First-principles data

| Formula | Space group | System | Functional | Remark | Highest phonon wavenumber at q = 0 (without LO–TO splitting) [cm-1] |
|---|---|---|---|---|---|
| InSb2ScTe6 | Imm2, no. 44 | - | DFT (r2SCAN) | without LO-TO splitting | 214 |
| C3Ge2Si5 | I-4m2, no. 119 | biaxial ε_∥ = +0.8%, (001) plane | DFT (r2SCAN) | without LO-TO splitting | 705 |